DFT results

Formula  Symmetry  Functional  Js [T]  DOS spin polarization at EF [%]
Y3NbFe8 intermetallic  No. 160  r2SCAN  0.87  7